1. zincblende boron nitride, H interstitial, charge 0, spin 1/2, about C3v symmetry, nucleus: B with 4 N at 1.54 to 1.57 Å, 2.23 Å from the atom with the most spin, mean of 3 alike: hybrid DFT (HSE06) nuclear quadrupole coupling constant of ¹¹B -0.20 MHz, quadrupolar asymmetry parameter η$_Q$ 0.03, spin density integrated over the atom's Voronoi cell 0.022 electrons, integrated s spin density inside the atomic PAW sphere 0.003 electrons, p contribution to the site's PAW-sphere spin magnetisation 0.003 electrons
2. 4H-carborundum, defect pair of the C self-interstitial and a B-on-C substitution, 4H polytype, charge 0, spin 1/2, on the quasi-cubic site of C, about Cs symmetry, nucleus: B with 1 C at 1.39 Å and 2 Si at 1.87 to 1.90 Å, part of the defect, 1.39 Å from the atom with the most spin: hybrid DFT (HSE06) (remark: this charge is never the stable one) nuclear quadrupole coupling constant of ¹¹B 5.45 MHz, quadrupolar asymmetry parameter η$_Q$ 0.32, spin density integrated over the atom's Voronoi cell 0.073 electrons, integrated s spin density inside the atomic PAW sphere -0.002 electrons, p contribution to the site's PAW-sphere spin magnetisation 0.038 electrons